First-principles data

Cs3Dy3PaS8 [R-3m] by r2SCAN+rVV10 -> in-plane electron effective mass m*_ab 0.59 m_0, electron effective mass along [001] 0.66 m_0
CoPt3Ge4 [Pm] by r2SCAN -> Fermi-level DOS including spin-orbit effects 0.24 per eV per atom
K₅Hf₂F₁₃ [C2/m] by r2SCAN -> non-SOC r2SCAN band gap 7.37 eV
CrTa₃Se₆ [P6₃22] by r2SCAN -> nearest-neighbour bond length d(Cr–Se) 2.56 Å, nearest-neighbour bond length d(Ta–Se) 2.59 Å
Y₃Pt₂AgIn₃ [P-62m] by r2SCAN -> Bader partial charge averaged over Y sites 1.73 e, Bader partial charge averaged over Pt sites -1.88 e, Bader partial charge averaged over Ag sites -0.91 e, Bader partial charge averaged over In sites -0.17 e
C₁₆H₁₇NO₃S [P-1] by r2SCAN+rVV10 -> calculated E_g^dir 3.12 eV
Ti₄Ir₅Ga [P4/mmm] by r2SCAN -> interband contribution to ε_2 at 0.5 eV 40, interband contribution to ε_2 at 0.75 eV 21, interband contribution to ε_2 at 1 eV 11, interband contribution to ε_2 at 1.25 eV 16, interband contribution to ε_2 at 1.5 eV 21, interband contribution to ε_2 at 2 eV 26
Ba3SrPa2N6 [C2/m] by r2SCAN shifted to the HSE06 gap -> calculated energy difference ΔE (absorption onset minus band gap) 0.59 eV, absorption threshold for vertical transitions at α = 10 μm⁻¹ 2.60 eV, direct absorption coefficient at 589 nm 5.0 per μm, photovoltaic efficiency limit of a 0.5 μm film from direct optical transitions 15.9 %